compound, case, theory, remark, intrinsic coercive field from the path's steepest slope (forward) [MV/cm], intrinsic coercive field from the path's steepest slope (backward) [MV/cm]
"polar orthorhombic HfO2 doped with 12.5% Ce (cation-site basis), dopant-ordered by filling adjacent cation planes perpendicular to the Pca2_1 c axis in turn", "zero stress, Hf28Ce4O64 supercell, homogeneous switching via Pbcm with O atoms crossing the cation planes", PBEsol, the same calculation in r2SCAN+rVV10 missed its lab check; real films switch at far lower fields, 16.5, 16.4
polar orthorhombic (Pca21) ZrO2 with Sr on 3.12% of the cation sites and compensating vacancies on 1.56% of the O sites, "(111) film at +1% biaxial strain, one quasi-random Zr31SrO63 cell, uniform polarization reversal with oxygen crossing the cation planes, through Pbcm", LDA, the same calculation in r2SCAN+rVV10 missed its lab check; real films switch at far lower fields, 17.8, 15.5
polar orthorhombic (Pca21) HfO2 with La on 3.12% of the cation sites and F on 1.56% of the anion sites, "stress-free, one quasi-random Hf31LaO63F cell, uniform polarization reversal through the tetragonal structure", r2SCAN+rVV10, this method missed its lab check; the tetragonal structure is distorted; real films switch at far lower fields, 21.3, 19.2
wurtzite AlN co-doped with Zn (8.33% of cation sites) and Si (8.33% of cation sites), "(0001) film, +1% biaxial strain, Al40Zn4Si4N48 SQS cell, homogeneous polarization switching via the h-BN-like structure", r2SCAN+rVV10, this method missed its lab check; real films switch at far lower fields, 35.5, 36.0
polar o-phase of HfO2 (space group Pca2_1) doped with W at 6.25% of cation sites and charge-balanced by vacancies on 3.12% of cation sites, "zero stress, single Hf29W2O64 SQS, homogeneous polarization switching via Pbcm, O ions crossing the cation planes", PBEsol, the same calculation in r2SCAN+rVV10 missed its lab check; real films switch at far lower fields, 19.7, 22.3
"Y/F co-substituted polar orthorhombic HfO2, Y at 12.5% of the cation sublattice and F at 6.25% of the anion sublattice", "fully relaxed, one Hf28Y4O60F4 SQS, uniform switching through the tetragonal P4_2/nmc structure", r2SCAN+rVV10, this method missed its lab check; real films switch at far lower fields, 17.9, 14.9
Hf0.5Zr0.5O2 in the polar orthorhombic Pca2_1 phase, "+2% biaxially strained (111) film, disorder represented by a single Hf16Zr16O64 SQS, concerted polarization flip via Pbcm as the oxygens pass between cations from one side of their plane to the other", LDA, the same calculation in r2SCAN+rVV10 missed its lab check; real films switch at far lower fields, 17.1, 17.4
polar orthorhombic (Pca21) HfO2 with Sc on 12.5% of the cation sites and compensating vacancies on 3.12% of the O sites, "zero stress, single Hf28Sc4O62 SQS, homogeneous polarization switching via Pbcm, O ions crossing the cation planes", PBEsol, the same calculation in r2SCAN+rVV10 missed its lab check; real films switch at far lower fields, 17.2, 17.6
polar orthorhombic (Pca21) Hf0.5Zr0.5O2 with Mg on 3.12% of the cation sites and compensating vacancies on 1.56% of the O sites, "zero stress, single Zr16Hf15MgO63 SQS, homogeneous polarization switching via Pbcm, O ions crossing the cation planes", PBEsol, the same calculation in r2SCAN+rVV10 missed its lab check; real films switch at far lower fields, 16.0, 16.0
wurtzite AlN co-doped with Mg (8.33% of cation sites) and Si (8.33% of cation sites), "zero stress, one Al40Mg4Si4N48 SQS supercell, coherent switching path through the planar layered-hexagonal structure", LDA, the same calculation in r2SCAN+rVV10 missed its lab check; real films switch at far lower fields, 27.6, 27.7
polar orthorhombic (Pca21) ZrO2 with Gd on 6.25% of the cation sites and compensating vacancies on 1.56% of the O sites, "zero stress, single Zr30Gd2O63 SQS, homogeneous polarization switching via Pbcm, O ions crossing the cation planes", r2SCAN+rVV10, this method missed its lab check; real films switch at far lower fields, 15.1, 13.8
wurtzite Al0.67Sc0.33N with Ca on 2.08% of the cation sites and O on 2.08% of the anion sites, "stress-free, one quasi-random Al31Sc16CaN47O cell, uniform polarization reversal through the layered hexagonal structure", r2SCAN, the same calculation in r2SCAN+rVV10 missed its lab check; real films switch at far lower fields, 13.2, 13.5
polar orthorhombic (Pca21) HfO2 with Sr on 3.12% of the cation sites and compensating vacancies on 1.56% of the O sites, "(111) film at +1% biaxial strain, one quasi-random Hf31SrO63 cell, uniform polarization reversal with the polar and spacer layers swapping roles", PBEsol, the same calculation in r2SCAN+rVV10 missed its lab check; another path to the same state is lower; real films switch at far lower fields, 14.0, 12.9
polar orthorhombic (Pca21) ZrO2 with Mg on 3.12% of the cation sites and compensating vacancies on 1.56% of the O sites, "(111) film at -1% biaxial strain, one quasi-random Zr31MgO63 cell, uniform polarization reversal through the tetragonal structure", LDA, the same calculation in r2SCAN+rVV10 missed its lab check; real films switch at far lower fields, 8.4, 8.1
wurtzite AlN co-doped with Zn (8.33% of cation sites) and V (4.17% of cation sites), "zero stress, one Al42Zn4V2N48 SQS supercell, coherent switching path through the planar layered-hexagonal structure", r2SCAN+rVV10, this method missed its lab check; real films switch at far lower fields, 29.0, 28.8
In-doped wurtzite AlN with In on 16.7% of cation sites, "(0001) film, +1% biaxial strain, Al40In8N48 SQS cell, homogeneous polarization switching via the h-BN-like structure", PBEsol, the same calculation in r2SCAN+rVV10 missed its lab check; real films switch at far lower fields, 32.9, 32.9
polar orthorhombic (Pca21) Hf0.5Zr0.5O2 with Mn on 3.12% of the cation sites and compensating vacancies on 1.56% of the O sites, "stress-free, one quasi-random Zr16Hf15MnO63 cell, uniform polarization reversal with the polar and spacer layers swapping roles", PBEsol, the same calculation in r2SCAN+rVV10 missed its lab check; another path to the same state is lower; real films switch at far lower fields, 16.9, 14.3
polar orthorhombic (Pca21) ZrO2 with Ga on 6.25% of the cation sites and Ta on 6.25% of the cation sites, "stress-free, one quasi-random Zr28Ga2Ta2O64 cell, uniform polarization reversal with the polar and spacer layers swapping roles", PBEsol, the same calculation in r2SCAN+rVV10 missed its lab check; another path to the same state is lower; real films switch at far lower fields, 12.3, 10.3
polar orthorhombic (Pca21) Hf0.5Zr0.5O2 with Ca on 3.12% of the cation sites and compensating vacancies on 1.56% of the O sites, "(001) film at -1% biaxial strain, one quasi-random Zr16Hf15CaO63 cell, uniform polarization reversal with the polar and spacer layers swapping roles", r2SCAN, the same calculation in r2SCAN+rVV10 missed its lab check; real films switch at far lower fields, 10.4, 9.7
wurtzite AlN co-doped with Mg (4.17% of cation sites) and Ta (2.08% of cation sites), "zero stress, one Al45Mg2TaN48 SQS supercell, coherent switching path through the planar layered-hexagonal structure", PBEsol, the same calculation in r2SCAN+rVV10 missed its lab check; real films switch at far lower fields, 23.7, 23.8
polar orthorhombic (Pca21) Hf0.5Zr0.5O2 with Ge on 6.25% of the cation sites, "(001) film at 0% biaxial strain, one quasi-random Hf15Zr15Ge2O64 cell, uniform polarization reversal with oxygen crossing the cation planes, through Pbcm", r2SCAN, the same calculation in r2SCAN+rVV10 missed its lab check; real films switch at far lower fields, 19.8, 19.9
Pca2₁ HfO2 with 6.25% Ti on the cation sites, "fully relaxed, one Hf30Ti2O64 SQS, uniform switching through the tetragonal P4_2/nmc structure", r2SCAN+rVV10, this method missed its lab check; real films switch at far lower fields, 14.7, 20.3
"polar orthorhombic (Pca21) HfO2 with Si on 6.25% of the cation sites, with the dopants filling adjacent cation planes in turn, normal to the polar phase's c axis", "stress-free, Hf30Si2O64 cell, uniform polarization reversal with the polar and spacer layers swapping roles", PBEsol, the same calculation in r2SCAN+rVV10 missed its lab check; another path to the same state is lower; real films switch at far lower fields, 13.1, 13.4
"polar orthorhombic (Pca2_1) ZrO2, Y on 6.25% of cation sites, Ti on 3.12% of cation sites, compensating O vacancies on 1.56% of O sites", "fully relaxed, one Zr29Y2TiO63 SQS, uniform switching through the tetragonal P4_2/nmc structure", LDA, the same calculation in r2SCAN+rVV10 missed its lab check; real films switch at far lower fields, 9.1, 8.7